With DFT-r2SCAN, we obtain for monoclinic V<sub>2</sub>OH<sub>2</sub>F<sub>2</sub> [C2/c, no. 15] ([010]–[001] shear strain: +2.4%) (remark: doubtful) a harmonic average of the effective mass of holes over crystal directions of 4.084 m_e.